{"formula": "ZrSnSi₂CGe₃", "sg": "#8", "xc": "hybrid DFT (HSE06)", "DOS near EF (about ±0.2 eV) [states/eV per atom]": 0.079}
{"formula": "Al₂Te₅", "sg": "#36", "xc": "DFT (LDA)", "V/N [Å3/atom]": 31.2}
{"formula": "MoAuZn", "sg": "#99", "xc": "AM05", "DOS near EF (about ±0.2 eV) [states/eV per atom]": 0.588}
{"formula": "YAlHfN₂", "sg": "#12", "xc": "rVV10", "enthalpy of formation [eV atom⁻¹]": -1.21}
{"formula": "Nb₄VCN₄", "sg": "#187", "xc": "PET-OMat-S (machine-learned potential)", "V/N [Å3/atom]": 10.8}
{"formula": "V5Al", "sg": "Cmmm", "xc": "DFT (PBEsol)", "V/N [Å3/atom]": 13.3}
{"formula": "SrCa₃Au₂Sb₂", "sg": "#115", "xc": "hybrid DFT (HSE06)", "V/N [Å3/atom]": 27.6}
{"formula": "trigonal Li₂ZrF₆", "xc": "G0W0+BSE", "Eb (lowest direct exciton) [eV]": 3.216, "energy of the first bright exciton [eV]": 9.252, "589 nm refractive index with excitonic contributions included": 1.502}
{"formula": "B20 NiSi", "sg": "#198", "case": "under biaxial strain of -2% in the (001) plane", "xc": "hybrid DFT (HSE06)", "lowest zone-center optical phonon frequency (negative if imaginary) [cm^-1]": 82.21}
{"formula": "Hf₂V₂N₃", "sg": "#44", "xc": "HSE12", "DOS near EF (about ±0.2 eV) [states/eV per atom]": 0.349}
{"formula": "Rb", "sg": "#139", "xc": "hybrid DFT (HSE06)", "DOS near EF (about ±0.2 eV) [states/eV per atom]": 0.761, "average Fermi velocity [10⁵ m/s]": 8.953}
{"formula": "TiCoPtAl", "sg": "#119", "xc": "hybrid DFT (HSE06)", "V/N [Å3/atom]": 13.5}